r2SCAN+rVV10 with HSE06 band edges run on WTe2 on PtS2 (remark: this method failed a lab check: barrier for holes) finished: barrier height for holes going from PtS2 to WTe2 = -2.02 eV
r2SCAN+rVV10 with HSE06 band edges run on Im-3m Ta(110) on Pnma LaRhO3(001) (remark: this method failed a lab check: a barrier's change between two metals on one substrate) finished: electron Schottky barrier = 1.20 eV, hole Schottky barrier = 0.945 eV
r2SCAN+rVV10 with HSE06 band edges run on cubic SiC2N4 (100) on top of half-Heusler YNiSb (110), lattice match 2 finished: barrier height for holes going from SiC2N4 to YNiSb = -3.01 eV, barrier height for electrons going from YNiSb to SiC2N4 = 2.15 eV
r2SCAN+rVV10 run on Pm-3m FeRh(111) on P-3m1 Ge2Sb2Te5(0001) finished: shortest film–substrate distance = 2.74 Å, interface dipole = 0.429 eV